At the r2SCAN+rVV10 level, Al-doped polar orthorhombic Hf0.5Zr0.5O2 (Pca2₁) with Al on 6.25% of cation sites and charge-compensating vacancies on 1.56% of O sites ((111) film at +2% biaxial strain, one quasi-random Hf15Zr15Al2O63 cell, uniform polarization reversal with oxygen crossing the cation planes, through Pbcm) shows a mean travel of the anions relative to the cations of 0.846 Å and an effective charge of an anion over its travel of -2.03 e.